DFT results

formula  system  functional  remark  result
wurtzite AlN  Si-for-Al substitution adjacent to a Ca-for-Al substitution (SiAl–CaAl), charge +1, spin 1/2, about C1 symmetry, nucleus: Ca with 5 N at 2.17 to 2.88 Å, part of the defect, 2.22 Å from the atom with the most spin  HSE06  the isotropic part lacks core polarization  isotropic hyperfine coupling constant a_iso of ⁴³Ca -17.6 MHz; anisotropic ⁴³Ca hyperfine constant b (A∥ = a + 2b) -8.14 MHz
CHC* decomposition to CH* + C* on Si-terminated HfSi (210) (axes ordered b < c < a)  -  optB88-vdW//rev-vdW-DF2  not checked against measurements; the surface itself rearranges  ΔE of reaction with adsorbates at infinite separation 0.14 eV
one Ne atom on free-standing graphene with a trivacancy  at the equilibrium physisorption geometry  r²SCAN+rVV10  -  perpendicular distance to the sheet mid-plane 2.63 Å; lateral dist. to defect center 0.00 Å; Bader charge on Ne -0.01 e; minimum Ne(guest)–C(sheet) distance 3.09 Å; greatest distance by which a membrane atom is displaced 0.02 Å; total magnetic moment 1 μB
aqueous [MoO2(C2HO4)2(H2O)] complex  distorted octahedral, singlet, ligand bound by 3 carboxyl O, protonated at carboxyl O ×2; ligand, in any protonation state: oxalate  ωB97M-V/SMD//B3LYP-D4 with no outer waters  -  HOMO energy level (E_HOMO) -10.839 eV; energy of the lowest unoccupied molecular orbital (which may be diffuse) -0.860 eV; ΔE_solv (continuum model) -104.8 kJ/mol; dipole moment 9.52 D
coherent epitaxial Si0.5Ge0.5 film on Si(001)  Ge atom (bonded to 3 Si at 2.38 to 2.40 Å and 1 Ge at 2.43 Å; 3.8 Å from the defect's centre; 0.7 Å into the Si0.5Ge0.5 from the interface) at a Ge vacancy (charge 0; 3.5 Å into the Si0.5Ge0.5 from the interface) in a stack  PBEsol ΔSCF on HSE06 geometries  atoms' shifts narrowly missed their lab check; one small model of the interface  ΔEB(Ge 2p) with respect to the mean EB inside the Si0.5Ge0.5 without the defect -0.14 eV; Ge 2p core-level shift in the initial-state approximation, relative to the average for atoms inside the Si0.5Ge0.5 in the absence of the defect -0.10 eV; Ge 2p final-state shift vs. the average peak position in the interior of the pristine Si0.5Ge0.5 -0.04 eV
polar orthorhombic (Pca21) ZrO2 with Ho on 12.5% of the cation sites and compensating vacancies on 3.12% of the O sites  unstressed, disorder represented by a single Zr28Ho4O62 quasirandom cell  r²SCAN+rVV10  a more distorted form of the stress-free polar phase is lower  mean atomic charge of Ho from Bader analysis 2.22 e; mean atomic charge of Zr from Bader analysis 2.68 e; mean atomic charge of O from Bader analysis -1.35 e
V_O in a-In-Ga-Zn-O (In:Ga:Zn = 10:1:1)  independent structural model 1 with 177 atoms  HISS + transition-state theory with r²SCAN prefactors  a learned potential made the glass; not checked against measurements; a lower path may be missing  effective activation energy of defect diffusion, charge state +2, 100 to 400 °C 1.72 eV; log10 of the diffusion pre-exponential factor D0 in cm²/s, charge state +2, 100 to 400 °C -2.1
(0001) surface of InN, hydrogen-terminated away from the reaction site  reaction CH3* + H* → CH4(g) (recombinative desorption) at two neighbouring top atoms (In-CH3 and In-H), H coverage of 3/4 monolayer, surface supercell of 1.30 nm²  rev-vdW-DF2//r²SCAN+rVV10  r2SCAN+rVV10 missed its lab check on barriers  activation energy barrier (Ea) 1.64 eV